DFT results

formula  symmetry  system  method  remark  result
O vacancy in the vicinity of the a-SiO2/a-Y2O3 interface  -  site in the amorphous Y2O3 film, 0.7 Å off interface 1, bonds to 1 silicon and 3 yttrium  TASK  one site in one model; shallow levels aren't counted; a nearby site is lower; a lower state of another sort isn't counted; a lower structure may be missing  stable defect charge at E_F − E_V = 0, with E_V that of a-Y2O3 2 e; equilibrium charge state at E_F = E_C in a-Y2O3 0.00 e
α-Ga2O3 (R-3c) with Nb on 3.12% of the Ga sites (1.3×10²¹ cm⁻³)  -  periodic array of neutral dopants, at the undoped r2SCAN lattice, no spin-orbit coupling  HSE06 on r2SCAN geometries  not checked against measurements  centroid of the lowest minority-spin Nb d-derived conduction-band level above the VBM 7.06 eV; lower edge of the lowest minority-spin Nb d band in the conduction band relative to the VBM 6.90 eV; maximum energy of the lowest minority-spin Nb d-like conduction-band resonance above E_VBM 7.19 eV; electron filling of the lowest spin-minority Nb d-derived level in the conduction band 0.0 %; share on Nb of the lowest minority-spin Nb d level in the conduction band 64 %
O vacancy with added H and F near the interface of nitrided SiO2 on the polar faces of 4H-SiC  -  interface 1, 4H-SiC(0001) (Si face) against nitrided a-SiO2, site 0.9 Å into the SiO2  HISS  one site in one model; shallow levels aren't counted  q(E_F = E_VBM), 4H-SiC 2 e; most stable charge state when E_F lies at the CBM of 4H-SiC 0.00 e
Cl2 adsorption on fluorinated rutile-phase SnO2(110) (4.7 F_t and 4.7 F_br per nm²)  -  0.78 intact molecules per nm²  r2SCAN+rVV10  the gap nearly closes, so it's sensitive to the cell and method  shortest nonbonded distance from Cl of the adsorbed species to Sn of the substrate surface 3.90 Å; largest Δd(Cl-Cl) on adsorption 0.009 Å
Si2N2O  Cmc21  vanadium (V, which isn't a vacancy) on Si's site, charge -2, spin 3/2, about C1 symmetry, nucleus: Si with 1 O at 1.64 Å and 3 N at 1.65 to 1.75 Å, 3.1 Å from the atom with the most spin  HSE06 hybrid DFT  the isotropic part lacks core polarization  ²⁹Si HFC A_xx (principal value of smallest magnitude) -8.38 MHz; ²⁹Si hyperfine parameter A_2 (principal values ordered by magnitude) -8.74 MHz; ²⁹Si principal hyperfine coupling constant of largest magnitude -10.3 MHz
monoclinic ZrO2  P21/c  F on O's site next to F on O's site, charge +1, spin 1/2, on the O site with 3 Zr at a mean 2.09 Å and the O site with 3 Zr at a mean 2.09 Å, about C1 symmetry  HSE06 hybrid DFT  -  total spin population on the F atoms 0.06 electrons; total spin population on the O atoms 0.25 electrons; total spin population on the Zr atoms 0.69 electrons
YAG (Y3Al5O12)  Ia-3d  interstitial Cl  DD-RSH-CAM  the guest may have taken a host atom's site  nearest-neighbour Cl–Al distance, charge state +1 2.26 Å; nearest-neighbour Cl–Al distance, charge state 0 2.29 Å
near-interfacial V_O defect with one N atom added, a-Al2O3 on a-InGaZnO4  -  a-InGaZnO4 side of interface 1, d = 2.4 Å  HISS  one site in one model; one charge is only metastable; the glass itself may hold the carrier; the defect moves or rebonds away from this site; includes a wider rearrangement of the stack; its depth differs with its charge; the same calculation in HSE06 missed its lab check  (+4/+3) charge transition level above the VBM of amorphous InGaZnO4 3.97 eV
InGaZnO4  P2/m, no. 10  W–Zn complex (W_In–Zn_Ga), Ga and Zn ordered in rows, charge +1, spin 1/2, on the In site with 6 O at a mean 2.19 Å, about C1 symmetry, nucleus: Ga with 5 O at 1.84 to 2.12 Å, 3.63 Å from the atom with the most spin  HSE06 hybrid DFT  -  ⁶⁹Ga quadrupole coupling constant 29.0 MHz; electric field gradient asymmetry parameter 0.53; ∫(ρ↑ − ρ↓) dV over the atom's Voronoi cell 0.003 electrons; spin-up minus spin-down s occupation in the atom's PAW sphere 0.002 electrons; spin-up minus spin-down p occupation in the atom's PAW sphere 0.002 electrons; d-orbital spin population in the atom's PAW sphere 0.001 electrons
hexagonal GaN  -  Ca–Fe complex (Ca_Ga–Fe_Ga), charge 0, spin 2, about Cs symmetry, nucleus: Ga with 4 N at 1.93 to 1.98 Å, 3.13 Å from the atom with the most spin, mean of 2 alike  PBEsol on HSE06 geometries  the isotropic part lacks core polarization  Fermi contact term for ⁶⁹Ga 10.5 MHz; ⁶⁹Ga anisotropic hyperfine parameter b (A∥ = a + 2b) 1.07 MHz
adsorbate-free InAs(110)  -  etch step (*As)2(*AsH)InBr → the surface without it + InBr(g) (InBr leaving; once the site has reacted with 1 HBr), 1.57 nm² supercell  r2SCAN+rVV10  the saddle covers only part of the step  TS Bader partial charge on the reacting In atom 0.87 e
amorphous In-Ga-Zn oxide (In:Ga:Zn = 1:2:1)  -  In atom (with a share of the trapped electrons; neighbours O at 2.18, 2.20, 2.30 and 2.38 Å; nearest metal Ga at 2.70 Å; 1.98 Å from the defect) at an O vacancy (charge 0; the missing O was bonded to 1 In and 3 Ga; nearest metals Ga at 1.4 Å, In at 2.0 Å, Ga at 2.3 Å, Ga at 2.6 Å and Ga at 3.5 Å)  r2SCAN ΔSCF  not checked against measurements; a learned potential made the glass  In 3d XPS binding energy shift vs. the mean over In atoms in the defect-free film -0.06 eV
amorphous Ga2O3  -  O atom (bonded to 3 Ga; to 4 Ga without the defect; 2.35 Å from the defect) at interstitial H (charge -1; as H on metal; nearest metals Ga at 1.5 Å, Ga at 2.2 Å, Ga at 2.7 Å, Ga at 2.8 Å and Ga at 2.9 Å)  r2SCAN meta-GGA  such values missed their lab check; a learned potential made the glass; usually not the lowest form at this charge  ¹⁷O QCC (C_Q) 3.60 MHz; quadrupolar asymmetry parameter η_Q 0.75
SiCl4* → SiCl3* + Cl* on the Si-terminated CoSi2(111) surface with 3.6 CO/nm² preadsorbed  -  supercell area of 1.12 nm²  RPBE//rev-vdW-DF2  -  apparent activation energy relative to the gas-phase reactant 2.03 eV; change in apparent activation energy relative to the clean surface, both measured from the gas phase 0.41 eV
RuO2  P4_2/mnm, no. 136  He at an interstitial site, He partial pressure 1 bar, compound phases not considered  PBEsol on rescaled r2SCAN geometries  not checked against measurements; run without spin, though r2SCAN would give the crystal moments  log₁₀ solubility of He (He/host atomic ratio) at 100 °C -35.4; log₁₀ solubility of He (He/host atomic ratio) at 400 °C -22.5; log₁₀ solubility of He (He/host atomic ratio) at 800 °C -16.5
SiMe3Cl adsorbed on Ge(100)-(2×1), with one SH and one H on each dimer, and every SH on the same side of the row  -  0.78 intact molecules per nm²  rev-vdW-DF2//r2SCAN+rVV10  not checked against measurements  binding energy to the surface (negative if bound) -0.36 eV